First-principles data

Au3Ag8 (space group C2/m) was studied in SevenNet-l3i5 (machine-learned potential), where its average volume per atom equals 18.1 A^3/atom.

Within rVV10, TiZrSeTe₃ (space group P1) is found to have an average volume per atom of 28.4 A^3/atom.

Within PET-OMat-S (machine-learned potential), orthorhombic MnAl₆ is found to have an average volume per atom of 15.3 A^3/atom.

Within SevenNet-l3i5 (machine-learned potential), RuPtNi₂Al₄ (space group P4mm) is found to have an average volume per atom of 13.1 A^3/atom.

SrCa₂Zn₂ (space group I4/mmm) was studied in DFT (PBEsol), where its average volume per atom equals 30.5 A^3/atom.

Within DFT (PBEsol), Ti₃Ru₂Au (space group P4/mmm) is found to have an average volume per atom of 15.0 A^3/atom.

Cs3BAs2 (space group C2/c) was studied in DFT (PBEsol), where its average volume per atom equals 37.7 A^3/atom.

Within PET-OMat-S (machine-learned potential), Sb₂CuCS₂ (space group Cm) is found to have an average volume per atom of 19.1 A^3/atom.

Within DFT (LDA), Cd₄SeTe₃ (space group Amm2) is found to have an average volume per atom of 31.1 A^3/atom.

Within PET-OMAD-S+D3(BJ) (machine-learned potential), SbAsTe3 (space group Pnma) is found to have an average volume per atom of 27.8 A^3/atom.

Within DFT (PBEsol), NdP₅ (space group P2₁/m) (remark: doubtful: this method may have relaxed the cell to another structure than the given one) is found to have an average volume per atom of 18.6 A^3/atom.

SrTcO3 (space group C2/m) was studied in MACE-MPA-0 (machine-learned potential), where its average volume per atom equals 15.8 A^3/atom.

KMg₃CdP₃ (space group Pmm2) was studied in mBEEF, where its average volume per atom equals 23.9 A^3/atom.

Sc₂Zr₂Ag (space group I4/mmm) was studied in r²SCAN+D3(BJ), where its average volume per atom equals 21.6 A^3/atom.

Within rVV10, B₂TeSeS₂ (space group P1̄) is found to have an average volume per atom of 24.4 A^3/atom.

BaSrCa₄P₂Sb₂ (space group I4mm) was studied in SCAN+rVV10, where its average volume per atom equals 36.3 A^3/atom.